First-principles data

Calculations on amorphous (B$_2$O$_3$)$_{0.344}$(Al$_2$O$_3$)$_{0.23}$(GeO$_2$)$_{0.361}$(P$_2$O$_5$)$_{0.066}$ with r2SCAN+rVV10 (remark: a learned potential made the glass) yield a density (d) of 2.854 g/cm³, an E-modulus of 64.4 GPa, a mean number of nearest neighbours around a cation of 3.77, an average bond length of 1.616 Å and a formation energy per atom (E$_{form}$) of -2.48 eV/atom.
Calculations on amorphous As$_{60}$Se$_{6.8}$S$_{33.2}$ with a learned potential yield a mass per unit volume of 3.633 g/cm³, a number density (ρ$_N$) of 35.89 atoms/nm³ and a mean coordination number of 2.60.
With r2SCAN+rVV10, we obtain for amorphous Ge$_5$As$_{31}$Sb$_7$Se$_{57}$ (remark: a learned potential made the glass) a density (d) of 4.528 g/cm³, an E-modulus of 16.2 GPa, a mean coordination number of 2.50, an average bond length of 2.462 Å and a formation energy per atom (E$_{form}$) of -0.0812 eV/atom.
With r²SCAN, we obtain for amorphous Fe$_{69}$Co$_{11}$B$_{20}$ (remark: a learned potential made the glass) a density (d) of 7.479 g/cm³, a mean coordination number of 12.2, an average bond length of 2.467 Å and a formation energy per atom (E$_{form}$) of 0.0126 eV/atom.
Calculations on amorphous (SiO$_2$)$_{0.969}$(Li$_2$O)$_{0.031}$ with r2SCAN+rVV10 (remark: a learned potential made the glass) yield a density (d) of 2.230 g/cm³, an E-modulus of 68.9 GPa, a mean number of nearest neighbours around a cation of 3.99, an average bond length of 1.642 Å and a formation energy per atom (E$_{form}$) of -2.95 eV/atom.
Calculations on amorphous (SiO$_2$)$_{0.655}$(B$_2$O$_3$)$_{0.212}$(TiO$_2$)$_{0.133}$ with r2SCAN+rVV10 (remark: a learned potential made the glass) yield a density (d) of 2.278 g/cm³, an E-modulus of 50.4 GPa, a mean number of nearest neighbours around a cation of 3.72, an average bond length of 1.574 Å and a formation energy per atom (E$_{form}$) of -2.85 eV/atom.
Calculations on amorphous (SiO$_2$)$_{0.611}$(Al$_2$O$_3$)$_{0.222}$(La$_2$O$_3$)$_{0.167}$ with a learned potential yield a mass per unit volume of 3.526 g/cm³, a number density (ρ$_N$) of 70.58 atoms/nm³ and a mean cation co-ordination number of 4.807.
With r2SCAN+rVV10, we obtain for amorphous (In$_2$O$_3$)$_{0.65}$(Al$_2$O$_3$)$_{0.35}$ (remark: a learned potential made the glass) a density (d) of 5.775 g/cm³, an E-modulus of 119 GPa, a mean number of nearest neighbours around a cation of 5.25, an average bond length of 2.048 Å and a formation energy per atom (E$_{form}$) of -2.28 eV/atom.
With r2SCAN+rVV10, we obtain for amorphous Al$_{0.61}$Si$_{0.39}$O$_{1.407}$N$_{0.192}$ (remark: a learned potential made the glass) a density (d) of 2.865 g/cm³, an E-modulus of 121 GPa, a mean number of nearest neighbours around a cation of 4.28, an average bond length of 1.755 Å and a formation energy per atom (E$_{form}$) of -2.83 eV/atom.
Calculations on amorphous (In$_2$O$_3$)$_{0.361}$(ZnO)$_{0.544}$(GeO$_2$)$_{0.095}$ with r2SCAN+rVV10 (remark: a learned potential made the glass) yield a density (d) of 6.338 g/cm³, an E-modulus of 97.9 GPa, a mean number of nearest neighbours around a cation of 5.03, an average bond length of 2.078 Å and a formation energy per atom (E$_{form}$) of -1.70 eV/atom.
With r2SCAN+rVV10, we obtain for amorphous Hf74Mg19Al7 oxynitride with 48% N (remark: a learned potential made the glass) a density (d) of 8.623 g/cm³, an E-modulus of 163 GPa, a mean number of nearest neighbours around a cation of 5.49, an average bond length of 2.111 Å and a formation energy per atom (E$_{form}$) of -2.57 eV/atom.
Calculations on amorphous Ga$_8$Ge$_7$Se$_{85}$ with r2SCAN+rVV10 (remark: a learned potential made the glass) yield a density (d) of 4.285 g/cm³, an E-modulus of 14.9 GPa, a mean coordination number of 2.35, an average bond length of 2.381 Å and a formation energy per atom (E$_{form}$) of -0.0954 eV/atom.